First-principles data

crystal & space group & functional & formation energy [eV per atom] \\
\hline
rhombohedral LiBiO$_{3}$ (lithium bismuthate) & R$\bar{3}$c & GGA-PBE & -1.21 \\
orthorhombic CaMgF$_{4}$ & Pmn2$_{1}$ & PET-MAD-S 1.6+D3(BJ) (machine-learned potential) & -3.98 \\